Computed values

Calculations on amorphous Y79Al21 oxynitride with 7% N with r2SCAN+rVV10 (remark: a learned potential made the glass) yield a harmonic specific heat at 100 K of 0.197 J g⁻¹ K⁻¹, a harmonic specific heat at 150 K of 0.302 J g⁻¹ K⁻¹, a harmonic specific heat at 200 K of 0.381 J g⁻¹ K⁻¹, a harmonic specific heat at 250 K of 0.437 J g⁻¹ K⁻¹, a harmonic specific heat at 300 K of 0.478 J g⁻¹ K⁻¹ and a harmonic specific heat at 400 K of 0.528 J g⁻¹ K⁻¹.
With r2SCAN+rVV10, we obtain for amorphous Si81Mg19 oxynitride with 69% N (remark: a learned potential made the glass) a harmonic specific heat at 500 K of 0.979 J g⁻¹ K⁻¹ and a harmonic specific heat at 600 K of 1.05 J g⁻¹ K⁻¹.
Calculations on a-Ge14S50Si36 with r2SCAN+rVV10 (remark: a learned potential made the glass) yield a harmonic specific heat at 100 K of 0.299 J g⁻¹ K⁻¹, a harmonic specific heat at 150 K of 0.409 J g⁻¹ K⁻¹, a harmonic specific heat at 200 K of 0.487 J g⁻¹ K⁻¹, a harmonic specific heat at 250 K of 0.540 J g⁻¹ K⁻¹, a harmonic specific heat at 300 K of 0.576 J g⁻¹ K⁻¹ and a harmonic specific heat at 400 K of 0.618 J g⁻¹ K⁻¹.
Calculations on B9Co68Fe18Sc5 metallic glass with r²SCAN (remark: a learned potential made the glass) yield a harmonic specific heat at 500 K of 0.449 J g⁻¹ K⁻¹ and a harmonic specific heat at 600 K of 0.454 J g⁻¹ K⁻¹.
Calculations on amorphous Hf44Sc44Y12 oxide with r2SCAN+rVV10 (remark: a learned potential made the glass) yield a harmonic specific heat at 500 K of 0.446 J g⁻¹ K⁻¹ and a harmonic specific heat at 600 K of 0.460 J g⁻¹ K⁻¹.
Calculations on a-Zr0.37Hf0.27Ti0.19La0.17O1.915 with r2SCAN+rVV10 (remark: a learned potential made the glass) yield a harmonic specific heat at 500 K of 0.449 J g⁻¹ K⁻¹ and a harmonic specific heat at 600 K of 0.464 J g⁻¹ K⁻¹.
With r2SCAN+rVV10, we obtain for amorphous C75B25 at 3.028 g/cm³ (remark: a learned potential made the glass; the glass is under strong stress) a harmonic specific heat at 100 K of 0.0792 J g⁻¹ K⁻¹, a harmonic specific heat at 150 K of 0.214 J g⁻¹ K⁻¹, a harmonic specific heat at 200 K of 0.389 J g⁻¹ K⁻¹, a harmonic specific heat at 250 K of 0.578 J g⁻¹ K⁻¹, a harmonic specific heat at 300 K of 0.764 J g⁻¹ K⁻¹ and a harmonic specific heat at 400 K of 1.09 J g⁻¹ K⁻¹.
Calculations on a-Hf0.68Si0.32OxNy (N/(N+O) = 0.22) with r2SCAN+rVV10 (remark: a learned potential made the glass) yield a harmonic specific heat at 500 K of 0.377 J g⁻¹ K⁻¹ and a harmonic specific heat at 600 K of 0.394 J g⁻¹ K⁻¹.